First-principles data

compound, symmetry, system, method, result
CoZr2, I4/mmm, -, PET-OMat-S (machine-learned potential), softest optical mode frequency at q = 0 (negative if unstable) 140.7 cm-1
Cr2MnMo3V6, Cmmm, -1.2% uniaxial strain along [010], PET-OMat-S (machine-learned potential), cell volume per atom 13.3 Å^3/atom
Ga4S4TeSe, Imm2, -, PET-OMAD-S+D3(BJ) (machine-learned potential), shear sound speed (polycrystalline) 2.220 km s⁻¹; Debye temperature derived from elastic moduli 255.9 K
GaO4Ta, Pnc2, -, r2SCAN, cell volume per atom 10.6 Å^3/atom
NbO10Sb2Ta, Amm2, -, HSE06, Debye temperature derived from elastic moduli 340.4 K
Fr2AgScBr2Cl4, I4/mmm, -, r2SCAN, total (electronic + ionic) dielectric constant 9.7
IrRh, P4/mmm, -, PET-OMat-S (machine-learned potential), ΔE_f -0.02 eV per atom
AsBGaN, P-6m2, -, rev-vdW-DF2, cell volume per atom 16.3 Å^3/atom